Calculated properties

delafossite CuAlO2 (R-3m, #166), (0001) biaxial strain, ε = +0.8%
functional: WC
calculated band gap: 1.92 eV